{"formula": "adsorbate-free Mo(110)", "case": "surface Mo atom (bonded to 10 Mo, and to 2 C and W of the adsorbate; level with the adsorbate-free surface's top heavy atom) beside the adsorbed product of the step W(CO)5* → W(CO)4* + CO* (earlier: W(CO)6 dissociates at its bond to CO), at a coverage of 0.89/nm²", "xc": "r2SCAN ΔSCF on r2SCAN+rVV10 geometries", "remark": "its lab check passed, but had no case like this; the product may have lower forms", "core-level Mo 3d5/2 binding energy (from the Fermi level, calibrated to one measured line) [eV]": 227.69, "core-level Mo 3d5/2 binding-energy shift (relative to the substrate's own line) [eV]": -0.21, "initial-state part of the Mo 3d5/2 shift (relative to the substrate's own line) [eV]": -0.24, "final-state (screening) part of the Mo 3d5/2 shift (relative to the substrate's own line) [eV]": 0.03}
{"formula": "bilayer of α-In2Se3 (fourfold side down) sliding from AbBcA BcCaB to AbBcA CaAbC stacking", "case": "stacking written from the bottom layer up, anion sites capitalized", "xc": "HSE06-D3(BJ) on r2SCAN+rVV10 geometries", "remark": "not checked against measurements; a layer's own planes slip at some shifts, so it may keep its form only by symmetry", "change in the electrostatic potential step (vacuum above minus below) [mV]": -10.8, "switchable 2D polarization (half the magnitude of the change in the vertical dipole per area) [pC/m]": 0.048}
{"formula": "H-terminated Si(111) with one H per top-layer Si atom", "case": "etch step (*Si)3SiF + F(g) → (*Si)2SiF2 + *Si• (F• breaking the Si-Si back bond), 1.15 nm² surface cell", "xc": "rev-vdW-DF2//r2SCAN+rVV10", "remark": "r2SCAN+rVV10 missed its lab check on barriers; a barrierless path may exist; its electronic state is in doubt; semilocal DFT tends to lower or remove radicals' barriers; the etchant has already bound at the start; the saddle covers only part of the step; the saddle may be that of another motion", "reverse barrier (from an intermediate) [eV]": 0.71}
{"formula": "β-Si3N4(0001) with surface densities of 6.0 nm⁻² for NH2 and 6.0 nm⁻² for NH", "case": "band of the symmetric N-H stretch of NH2 bonded to Si (one mode per cell) at the reacting site before the step N-MoF5* + N2H4 → N-MoF4(NHNH2)* + HF (earlier: MoF6 binds at N-H and loses F as HF; one surface proton had also moved), cell area 1.5 nm²", "xc": "rev-vdW-DF2", "remark": "such values missed their lab check in r2SCAN+rVV10", "harmonic wavenumber [cm-1]": 3402}
{"formula": "amorphous 1:3:6 indium-gallium-zinc oxide", "case": "O atom (bonded to 4 Zn; to 3 Zn without the defect; 3.47 Å from the defect) at interstitial H (charge +1; as a hydroxyl; nearest metals Zn at 2.5 Å, Zn at 2.5 Å, In at 2.7 Å, Ga at 2.9 Å and Zn at 3.0 Å)", "xc": "r²SCAN", "remark": "such values missed their lab check; a learned potential made the glass; the structure isn't a minimum in HSE06", "quadrupole coupling C_Q of ¹⁷O [MHz]": 2.28, "field-gradient asymmetry η": 0.42}
{"formula": "wurtzite-type GaN doped with beryllium on 2.08% of the cation sites and oxygen on 2.08% of the anion sites", "case": "relaxed lattice parameters and positions (zero stress), one Ga47BeN47O SQS, no configurational averaging", "xc": "HSE", "remark": "not checked against measurements", "static permittivity perpendicular to c (at fixed strain)": 9.33, "static permittivity along c (at fixed strain)": 10.26}
{"formula": "clean tungsten (110) surface", "case": "reaction Hf(OtBu)4 → Hf(OtBu)3* + OtBu* (Hf(OtBu)4 = tetrakis(tert-butoxo)hafnium) at a full inhibitor layer of 3-hexyne (bound by hexyne → C6H9* + ½ H2; 3.4 per nm²), less one molecule per cell,, in-plane cell area 1.48 nm², pressure of the gas 10 Pa", "xc": "transition-state theory on optB88-vdW//r2SCAN+rVV10", "remark": "not checked against measurements; its electronic state is in doubt; the product can fall back, so it assumes a further step that takes 1 s; with estimated vibrations", "log10 of the net rate per site in s⁻¹, ignoring competing reactions (150 °C)": -26.0, "log10 of the net rate per site in s⁻¹, ignoring competing reactions (250 °C)": -25.2, "log10 of the net rate per site in s⁻¹, ignoring competing reactions (350 °C)": -24.6}
{"formula": "gaseous BF(NH3)⁺", "case": "doublet, cation of: amminefluoroboron", "xc": "ωB97X-D3(BJ)", "B-F distance [Å]": 1.278, "B-N distance [Å]": 1.570, "F-B-N angle [degrees]": 116}
{"formula": "parallel bilayer of H-MoTe2 midway between AbA BcB and AbA CaC stacking", "case": "with +4% biaxial strain applied, stacking notation starts at the bottom, capitals mark anions", "xc": "LDA", "remark": "not checked against measurements", "energy relative to AbA BcB stacking [meV per unit cell]": 33.90, "interlayer spacing between the facing atomic planes [Å]": 3.394}
{"formula": "one W atom on free-standing monolayer 1H-MoS2 with one S vacancy in the upper face", "case": "where it lands from above", "xc": "r2SCAN+rVV10", "Bader charge of W [e]": 0.55, "Hirshfeld moment of W [μB]": 1.67, "net spin moment [μB]": 2, "shortest W-Mo distance [Å]": 2.48, "shortest W-S distance [Å]": 2.74}
{"formula": "a free-standing (100) film of 6 cation layers cut from antipolar orthorhombic (Pbca) Hf0.5Zr0.5O2", "case": "indexed on a 10.0 × 5.2 × 5.1 Å cell, Hf and Zr in alternate planes, at +3% biaxial strain, bare", "xc": "r2SCAN+rVV10", "remark": "not checked against measurements; the k-mesh can miss a band edge", "ionisation energy (mean of both faces) [eV]": 7.42, "electron affinity (mean of both faces) [eV]": 3.51, "theoretical band gap (counting any surface states) [eV]": 3.9}
{"formula": "vacuum-separated HfO2 (001) slab containing 6 cation planes and constructed from the non-centrosymmetric orthorhombic structure (space group Pca2_1)", "case": "polar c axis, 26 Å² surface cell with 2 H2O adsorbed per face and 1 H⁺ moved from the P+ face to the P− face", "xc": "r2SCAN+rVV10", "remark": "not checked against measurements", "mean bond length of O bound to 2 cations (at the polarization's positive face) [Å]": 2.01, "mean Bader charge of O bound to 2 cations (at the polarization's positive face) [e]": -1.30, "mean bond length of OH bound to 2 cations (at the polarization's positive face) [Å]": 2.16, "mean Bader charge of OH bound to 2 cations (at the polarization's positive face) [e]": -0.68}
{"formula": "attack of H3PO4(aq) that breaks the Si–N bond of SiH(OH)2-NHSiH3 (a cluster representing silicon nitride)", "case": "3 additional explicit water molecules, 1 M etchant, associative mechanism", "xc": "LC-ωPBE-D3(BJ)/SMD//B3LYP-D4", "remark": "this method missed its lab check", "Gibbs energy of the reactant complex relative to the separated reactants (25 °C) [kJ/mol]": 26.4, "Gibbs energy of the first transition state relative to the separated reactants (Si-O forms and H transfer, 25 °C) [kJ/mol]": 40.9, "Gibbs energy of the intermediate relative to the separated reactants (adduct, 25 °C) [kJ/mol]": 2.0, "Gibbs energy of the second transition state relative to the separated reactants (Si-N breaks, 25 °C) [kJ/mol]": 12.4, "Gibbs energy of the product complex relative to the separated reactants (25 °C) [kJ/mol]": -38.3}
{"formula": "gaseous GeH2(PMe3)⁺", "case": "doublet, cation of: dihydrido(trimethylphosphine)germanium", "xc": "ωB97X-D3(BJ)", "Ge-H distance (center to ligand) [Å]": 1.533, "Ge-P distance [Å]": 2.316, "H-Ge-H angle [degrees]": 116, "H-Ge-P angle [degrees]": 107}
{"formula": "4H-CSi", "sg": "P63mc", "case": "Cl–H defect pair (Cl_C–H_i), 4H polytype, charge -1, spin 1/2, on the hexagonal site of C, about C1 symmetry, nucleus: Cl with 3 Si at 2.15 to 2.47 Å, part of the defect, 2.47 Å from the atom with the most spin", "xc": "HSE", "remark": "the isotropic part lacks core polarization; in a test radical the isotropic part was over 25% off the all-electron value", "isotropic ³⁵Cl hyperfine coupling a [MHz]": 19.3, "axial ³⁵Cl hyperfine coupling b (A∥ = a + 2b) [MHz]": 2.75}
{"formula": "(312) twin boundary in C11b-structured WSi2", "xc": "GGA-PBEsol", "remark": "not checked against measurements", "work of separation [J/m²]": 3.18}
{"formula": "amorphous Al2O3 with 7.2 OH per nm²", "case": "C atom (bonded to O and 2 C; one of 2 alike) of intact adsorbed acetylacetone (enol), coverage 0.90 per nm²", "xc": "PBEsol ΔSCF on r2SCAN+rVV10 geometries", "remark": "not checked against measurements; one small patch, and a learned potential made the glass; the surface is metastable, as it has a lower form; less sure, as electrons probably drifted into a level that the hole pulls down", "core-level C 1s binding-energy shift (relative to C bonded to O and 2 C in gaseous Hacac, 1.31, 1.38 and 1.49 Å from its heavy neighbours) [eV]": 0.06}
{"formula": "one Re atom on a free-standing h-BN sheet, one layer thick, with a 21.8° grain boundary built from 5-7 dislocation cores with B-B bonds", "xc": "HSE06+rVV10 on r2SCAN+rVV10 geometries", "remark": "not checked against measurements; assumes that the spin changes freely", "barrier to pass through the sheet from where it lands (from above) [eV]": 2.10, "barrier to pass through the sheet from where it lands (from below) [eV]": 1.38}
{"formula": "substitutional nitrogen impurity (N_O) in amorphous In-Ga-Zn-O of composition In:Ga:Zn = 5:1:3", "case": "where the removed O had bonds to Ga (1.92 Å), Zn (2.14 Å) and In (2.26 and 2.28 Å)", "xc": "DD-PBE0", "remark": "a learned potential made the glass; not checked against measurements, and a related check on crystals missed; a single hole may be bound too weakly; one site in one model", "transition level below conduction band (+1/0) [eV]": 0.39, "transition level below conduction band (0/-1) [eV]": 1.49, "transition level above valence band (+1/0) [eV]": 2.46, "transition level above valence band (0/-1) [eV]": 1.36}
{"formula": "amorphous SiO2 with 4.1 OH per nm²", "case": "reaction O-H* + HfI4 → O-HfI3* + HI at a full inhibitor layer of butylphosphonic acid (bound by BuPO3H2 + OH* → PC4H10O3* + H2O; 3.4 per nm²), 1.45 nm² cell, gas at 10 Pa", "xc": "transition-state theory on ωB97M-V//r2SCAN+rVV10", "remark": "not checked against measurements; an unconfirmed saddle; one patch of a glass that a learned potential made; the separated products may be too high; the slab has a lower form; with estimated vibrations", "log10 of the net rate per site in s⁻¹, ignoring competing reactions (150 °C)": -19.5, "log10 of the net rate per site in s⁻¹, ignoring competing reactions (250 °C)": -13.3, "log10 of the net rate per site in s⁻¹, ignoring competing reactions (350 °C)": -9.1}
{"formula": "dissociation of adsorbed AlH(CH3)F into Al(CH3)F* and H* on Al-terminated Al3Ta(110)", "xc": "optB88-vdW//rev-vdW-DF2", "remark": "the same calculation in rev-vdW-DF2 missed its lab check; the top lies below the separated reactants or products", "activation barrier from the adsorbed reactant [eV]": 0.65, "energy of the transition state relative to the gas-phase reactant [eV]": -1.35}
{"formula": "aqueous cleavage of the Sn-O bond of Sn(OH)3-OZn(OH)(H2O)2 (a cluster model of an oxide of In, Ga, Zn or Sn, such as IGZO or ITO) by oxalic acid", "case": "3 further explicit waters, etchant at 1 mol/L", "xc": "r2SCAN-D4/SMD//B3LYP-D4", "remark": "this method missed its lab check; includes the metal's uptake of water; the metal may hold too few waters; forms with a further bridge, which can be much lower, were left out", "Gibbs energy of the reactant complex relative to the separated reactants (25 °C) [kJ/mol]": -69.0, "Gibbs energy of the product complex relative to the separated reactants (25 °C) [kJ/mol]": -141.7}
{"formula": "Mg in place of Zn paired with Mg in place of Zn at the 180° domain wall on (21-30) in wurtzite ZnO", "case": "an IDB* with a kink every 2½ cells, whose step moves those kinks, charge 0, defect at (0.333, 0.667, 0) and (-0.333, 0.333, -0.5) of the non-polar parent's cell, one defect per 89 Å² of wall", "xc": "r2SCAN on r2SCAN+rVV10 geometries", "remark": "not checked against measurements", "highest overall climb for the wall to pass the defect (easier direction) [eV]": 0.511, "highest overall climb for the wall to pass the defect (harder direction) [eV]": 0.511, "barrier for the same area of wall without the defect [eV]": 0.486}
{"formula": "monoclinic GaInO4Zn", "sg": "P2/m", "case": "Ga–vacancy defect pair (Ga_Zn–V_Zn), Ga and Zn ordered in rows, charge 0, spin 1/2, about Cs symmetry, nucleus: O with 3 In at 2.22 Å, with the most spin", "xc": "DD-PBE0 on HSE06 geometries", "remark": "this charge is never the stable one", "isotropic ¹⁷O hyperfine coupling a [MHz]": -48.4, "axial ¹⁷O hyperfine coupling b (A∥ = a + 2b) [MHz]": -125, "quadrupole coupling eQVzz/h of ¹⁷O [MHz]": -14.0, "net spin on the atom (in its Voronoi cell) [electrons]": 0.853}
{"formula": "amorphous In-Ga-Zn oxide (In:Ga:Zn = 2:1:1)", "case": "In atom (with a share of the trapped electrons; neighbours O at 2.12, 2.20, 2.27, 2.31 and 2.48 Å; nearest metal In at 2.91 Å; 4.33 Å from the defect) at interstitial H (charge -1; as a hydroxyl; nearest metals Zn at 2.1 Å, Zn at 2.3 Å, Ga at 2.3 Å, In at 2.7 Å and In at 3.0 Å)", "xc": "r²SCAN", "remark": "such values missed their lab check, which had only other elements; a learned potential made the glass; it may ionize in a larger cell; metals trap two of the electrons, and in HSE06 such forms are almost never as stable as charge +1", "quadrupole coupling C_Q of ¹¹⁵In [MHz]": -193, "field-gradient asymmetry η": 0.34}
{"formula": "hcp Co", "case": "Sc at a substitutional site (Sc_Co)", "xc": "RPBE", "remark": "this method missed its lab check", "change in formation energy at a hydrostatic volume change of -1.5% [meV]": 150, "change in formation energy at a hydrostatic volume change of +1.5% [meV]": -148, "change in formation energy at -2% biaxial strain in the (001) plane [meV]": 243, "change in formation energy at +2% biaxial strain in the (001) plane [meV]": -248, "change in formation energy at -1% strain under uniaxial stress along [100] [meV]": 33, "change in formation energy at +1% strain under uniaxial stress along [100] [meV]": -36}
{"formula": "CH2CHCHCH + O → CH2CHCHC + OH reaction with all species adsorbed on Rh(111)", "xc": "harmonic transition-state theory on rev-vdW-DF2", "remark": "this method missed its lab check on barriers", "log10 of the forward rate constant in s⁻¹ (200 °C, per site at unit coverages)": 1.0, "log10 of the forward rate constant in s⁻¹ (300 °C, per site at unit coverages)": 3.2, "log10 of the forward rate constant in s⁻¹ (400 °C, per site at unit coverages)": 4.8, "log10 of the backward rate constant in s⁻¹ (300 °C, per site at unit coverages)": 3.8}
{"formula": "vacuum-separated ZrO2 (010) slab containing 2 cation planes and constructed from the non-centrosymmetric orthorhombic structure (space group Pca2_1)", "case": "top and bottom surfaces each with 2 adsorbed H2O per 27 Å² cell, polar direction c", "xc": "r2SCAN+rVV10", "remark": "this method missed its lab check; rough, as the bare film leaves this phase", "energy change from the bare film (per H2O taken up, negative if favorable) [eV]": -1.381}
{"formula": "clean (111) surface of platinum", "case": "one impact of a neutral 6.8 eV Xe atom, 30° off normal, 0 K slab, initial line of flight 1.11 and 1.77 Å from two outermost-layer Pt atoms", "xc": "r2SCAN molecular dynamics", "remark": "not checked against measurements; one trajectory, not a mean", "number of the slab's bonds left broken": 0.00}
{"formula": "electron-induced loss of a singly charged fluorine cation from gas-phase InHF leaving neutral InH and 2 free electrons", "xc": "ωB97M-V//ωB97X-D3(BJ)", "remark": "not checked against measurements", "thermochemical threshold energy at 0 K [eV]": 21.01}
{"formula": "hexagonal AlN", "sg": "P63mc", "case": "B4 structure, fully relaxed (pure) shear in the (10-10)[-12-10] system", "xc": "r²SCAN", "remark": "not checked against measurements", "engineering shear strain at the peak stress [%]": 22.8}
{"formula": "Si2N2O glass", "case": "reaction Si-O + HBr → Si-Br + H-O of one molecule with one Si-O bond, at one 1.63 Å bond picked for a low transition state and for a low product, with the attacked Si bonded to 3 O and 1 N, and the leaving O to 2 Si at an angle of 120° to the bond, in the product", "xc": "r2SCAN+rVV10", "remark": "a learned potential made the glass; the attacked bond doesn't fully break", "Bader charge of the attacked Si [e]": 3.10, "Bader charge of the leaving O [e]": -1.58, "Bader charge of the molecule's Br [e]": -0.66, "Bader charge of the transferred H [e]": 0.68}